{"formula": "reaction [CH3][N]1[SiH2]2[N]([CH3])[C]12[CH3]* → cyclo[C(CH3)N(CH3)SiH2N(CH3)]* on Ni/Si-terminated NiSi(010) (axes b < a < c)", "xc": "RPBE//rev-vdW-DF2", "remark": "a bond is so stretched that an adsorbate may be little more than its pieces; further bonds break past the saddle", "intrinsic activation energy of the surface step, from the adsorbed reactant [eV]": 0.40}